Calculated properties

B2H6 adsorbed on the hydroxylated monoclinic ZrO2 (-111) surface (4.5 bridging OH/nm²), coverage 0.75 per nm², reacted: 1 of its B on 1 O, 1 of its H on 1 Zr, 1 of its B on 1 Zr, rearranged, and in the adsorbate 1 B-H bond opened, and in the surface 1 Zr-O bond opened and 1 Zr-O bond formed by rev-vdW-DF2//r²SCAN+rVV10 (remark: not checked against measurements; other products may be lower) => reactive adsorption energy from the gas (negative if exothermic) -1.02 eV
clean Mo(110), reaction [CH3O3S]* + MoCl5 → Cl* + [CH3O3S]MoCl4* at a full inhibitor layer of methanesulfonic acid (bound by MeSO3H → CH3SO3* + ½ H2; 5.9 per nm²), less one molecule per cell,, 1.54 nm² surface unit cell by rev-vdW-DF2//r²SCAN+rVV10 (remark: not checked against measurements; the reference layer relaxed to a lower form) => reaction energy (from the separated reactants to the adsorbed products) -1.32 eV
a free-standing (001) film of 6 cation layers cut from tetragonal (P42/nmc) HfO2, indexed on a 3.6 × 3.6 × 5.2 Å cell, with 3 H2O taken up on each face per 25 Å² cell by r²SCAN+rVV10 (remark: not checked against measurements; the film left that phase as it relaxed, and what it became depends on the search) => excess energy per surface area (mean of both faces, relative to the crystal and free H2O at 0 K) -0.776 J/m², energy relative to the bulk monoclinic (P21/c) phase and free H2O at 0 K -77.4 meV per cation
heavily Nb-doped ZnO (P6₃mc) at a doping level of 8.8×10²⁰ cm⁻³ (2.08% of Zn replaced), periodic array of neutral dopants, at the undoped r2SCAN lattice, site symmetry m, no spin-orbit coupling by TASK on r²SCAN geometries (remark: not checked against measurements; another form is close in energy, and other methods may prefer it; one dopant per cell can't show mixed charge states; dopant states pin the Fermi level, so the carrier count is an estimate) => number of free electrons per dopant 1.64
free-standing hexagonal BN monolayer with one N atom replaced by Ni by r²SCAN+rVV10 (remark: not checked against measurements) => formation energy when neutral (from fcc Ni and N2 gas) 7.92 eV
amorphous InGaZnO4 of low density (5.53 g/cm³), O atom (bonded to 3 Ga; to 4 Ga without the defect; 2.17 Å from the defect) at an O vacancy holding one H (charge +1; as H on metal; the missing O was bonded to 3 Ga and 1 Zn; nearest metals Ga at 2.1 Å, Zn at 2.2 Å, Ga at 2.4 Å, Ga at 2.5 Å and Ga at 3.1 Å) by LAK on r²SCAN geometries (remark: such values missed their lab check; a learned potential made the glass; the structure isn't a minimum in HSE06) => quadrupole coupling C_Q of ¹⁷O 5.78 MHz
3C-CSi, phosphorus-oxygen pair (PSi–OC), lowest formation energy configuration for each q by DD-r²SCAN (remark: the pair may not be bound; not checked against measurements) => transition level above valence band (+3/+2) 0.38 eV, pressure coefficient of the transition level's height above the valence band (+3/+2) 7 meV/GPa, pressure coefficient of the transition level's depth below the conduction band (+3/+2) -9 meV/GPa
lone Ir ad-atom on W(211) by RPBE (remark: the same calculation in r2SCAN+rVV10 missed its lab check on barriers) => hopping diffusion barrier in the easiest direction 0.611 eV, hopping diffusion barrier in the second easiest direction 1.209 eV, barrier for exchange with a surface atom 1.702 eV
wurtzite AlN co-doped with Zn (8.33% of cation sites) and Ge (8.33% of cation sites), no applied stress, one SQS realization with cell contents Al40Zn4Ge4N48 by r²SCAN+rVV10 => effective coordination number of Al 3.9, mean bond length of Al 1.886 Å, effective coordination number of Zn 4.0, mean bond length of Zn 2.017 Å, effective coordination number of Ge 4.0, mean bond length of Ge 1.877 Å
hydrolytic cleavage of the Si–F bond in SiH3-F in liquid water, extra explicit H2O: 3, medium: pure water, mechanism: associative by ωB97M-V/SMD//B3LYP-D4 (remark: this method missed its lab check; no saddle was found, so a constrained structure stands in for it) => electronic energy of the first transition state relative to the separated reactants (Si-O forms) -12.2 kJ/mol
Σ35 (513)[11-2] symmetric tilt grain boundary in fcc Au by LAK + Landauer transport (remark: the same calculation in r2SCAN missed its lab check) => specific resistance 0.189 fΩ m², mean electron reflection probability 14.4 %, Landauer conductance per area 0.7622 ×10¹⁵ S/m²
amorphous oxide of In and Ga in the atomic ratio 2:1, In atom (with a share of the trapped electrons; neighbours O at 2.19, 2.25, 2.27, 2.31 and 2.34 Å; nearest metal In at 2.97 Å; 4.12 Å from the defect) at interstitial H (charge -1; as a hydroxyl; nearest metals In at 2.4 Å, In at 2.6 Å, In at 2.7 Å, In at 2.8 Å and Ga at 3.1 Å) by LAK on r²SCAN geometries (remark: such values missed their lab check, which had only other elements; a learned potential made the glass; metals trap two of the electrons, and in HSE06 such forms are almost never as stable as charge +1; the sign means little, as η is near 1) => quadrupole coupling C_Q of ¹¹⁵In 163 MHz, field-gradient asymmetry η 0.93
the gas-phase reaction MoCl3(OH)2 → MoCl2(OH)2 + Cl by PBE0-D3(BJ) => bond dissociation enthalpy at 298 K 242.9 kJ/mol, reaction entropy at 298 K and 1 bar 140 J/(mol K)
Si2W (space group I4/mmm), randomly placed W atoms on Si sites, concentration 5% on the silicon sublattice, 3.2 per 100 sites overall by PBEsol => typical distance from W to the nearest W 3.10 Å, typical distance from W to the nearest Si 2.59 Å, typical distance from Si to the nearest Si 2.60 Å
the reaction SiClF2* → SiClF* + F* on Si-terminated PtSi(011) (axes b < a < c) by rev-vdW-DF2 (remark: this method missed its lab check) => activation barrier from the adsorbed reactant 0.62 eV
alpha-quartz O2Si, sulfur-phosphorus pair (SO–PSi), charge +1, atom: S with 1 P at 2.00 Å and 1 Si at 2.13 Å, part of the defect by PBEsol ΔSCF on r²SCAN geometries (remark: such values missed their lab check, which had only other elements) => core-level S 2p binding-energy shift (relative to S on O's site at charge 0) 1.90 eV